Computed values

crystal  symmetry  case  theory  remark  result
CdPbF4  No. 12  cell parameters taken from PbCuF4  HSE06 hybrid DFT  -  average electron effective mass 0.52 m_0
LiCN  Pnma  +2.4% shear strain between [001] and [010]  TM  -  average electron effective mass 1.41 m_0
Ti2BaCaO6  No. 99  -  r2SCAN meta-GGA  -  mean atomic volume 12.2 A^3/atom
Sc3CP  Cmcm  -  r2SCAN meta-GGA  -  electronic DOS in a window of about ±0.2 eV centered on the Fermi energy 0.748 states/eV per atom; Hill-averaged shear modulus G_H 75.02 GPa; E_Hill 184.3 GPa; Poisson's ratio (Voigt–Reuss–Hill average) 0.228; v_L (polycrystal) 7.746 km/s; transverse wave speed c_T in a polycrystalline solid 4.596 km/s
Si2GeC3  Cm  -  GGA-PBEsol  -  mean atomic volume 10.9 A^3/atom
RuCr2  No. 227  at 1.5 GPa  SCAN  -  mean atomic volume 11.8 A^3/atom
Nb10Ta  No. 12  -  GGA-PBEsol  -  mean atomic volume 17.5 A^3/atom
In3ScMg2  No. 65  -  GGA-PBEsol  -  formation energy from the elements -0.30 eV atom⁻¹
CuPt5  No. 123  -  r2SCAN meta-GGA  -  formation energy from the elements -0.06 eV atom⁻¹
CaGe3Te4  No. 6  -  GGA-PBEsol  -  median of the energy distribution of optical transitions 1.503 eV
Sn2GeZnS4  No. 6  -  HSE06 hybrid DFT  -  calculated energy gap 1.14 eV
Ga4GeO4  No. 36  -  HSE06 hybrid DFT  -  calculated min. direct gap 2.826 eV
TiMn2ZnO6  No. 146  -1.5% (0001) biaxial strain  r2SCAN meta-GGA  doubtful  hole effective mass (harmonic mean over directions) 2.340 m_0
2H delafossite AlCuO2  -  +2.25% shear, axes [1-100] and [0001]  PET-MAD-S 1.6 (machine-learned potential)  -  energy relative to the unstrained structure 0.793 meV/atom; shear stress 1.115 GPa
Mn5CuGe2  Amm2  -1% uniaxial strain along [010]  r2SCAN meta-GGA  -  maximum first-shell bond length around germanium 2.746 Å; mean ε_trans 0.735 %
BiSrPO6  No. 149  -  SevenNet-0 (machine-learned potential)  -  formation energy from the elements -1.77 eV atom⁻¹